rev-vdW-DF2 gives TaMoRe₂ [#10] a density of states N(E) averaged over approximately EF ± 0.2 eV of 0.798 states/eV per atom and an average electron speed at the Fermi level of 5.320 10⁵ m/s. DFT (PBE) predicts that SrNbO₃ [#127] has a density of states N(E) averaged over approximately EF ± 0.2 eV of 0.254 states/eV per atom. optB86b-vdW predicts that titanium monocarbide (TiC) [#225] (in the unit cell of VC) has a density of states N(E) averaged over approximately EF ± 0.2 eV of 0.136 states/eV per atom. DFT (PBEsol) predicts that CoPtB [#46] (in the unit cell of CoNiB) has a density of states N(E) averaged over approximately EF ± 0.2 eV of 0.665 states/eV per atom. DFT-LDA gives ZrTiSiGe [#6] (at a pressure of 9 GPa) a density of states N(E) averaged over approximately EF ± 0.2 eV of 0.256 states/eV per atom. DFT (PBEsol) gives V₄CN₃ [#65] (in the unit cell of Nb₄CN₃) a density of states N(E) averaged over approximately EF ± 0.2 eV of 0.938 states/eV per atom. DFT (PBE) predicts that cubic zirconium monocarbide (at a pressure of 15 GPa) has a density of states N(E) averaged over approximately EF ± 0.2 eV of 0.147 states/eV per atom. r2SCAN meta-GGA gives SbNiO₃ [#99] a density of states N(E) averaged over approximately EF ± 0.2 eV of 0.359 states/eV per atom.